First-principles data

When the reaction O-Sn(iPr)(NMe2)2* + H2O → O-Sn(iPr)(NMe2)(OH)* + HNMe2 (co-reactant's ligand exchange; following O-H* + Sn(iPr)(NMe2)3 → O-Sn(iPr)(NMe2)2* + HNMe2; the grafted Sn is bonded to one O of the surface) on α-cristobalite SiO2(101) with a single-silanol density of 4.9 nm⁻² (simulation box cross-sectional area: 1.63 nm2) is calculated with transition-state theory on HSE06-D3(BJ)//r²SCAN+rVV10 with a ωB97M-V cluster correction (remark: r2SCAN+rVV10 missed its lab check on barriers; the products lie above the transition state), the log10 of the rate of crossing the barrier in s⁻¹ (from the gas at 1 Torr, per free site, 400 °C) is 4.6, the log10 of the rate constant of crossing the barrier in s⁻¹ (from the adsorbed state, 100 °C) is 10.1, the log10 of the rate constant of crossing the barrier in s⁻¹ (from the adsorbed state, 200 °C) is 10.5, the log10 of the rate constant of crossing the barrier in s⁻¹ (from the adsorbed state, 300 °C) is 10.8 and the log10 of the rate constant of crossing the barrier in s⁻¹ (from the adsorbed state, 400 °C) is 11.0.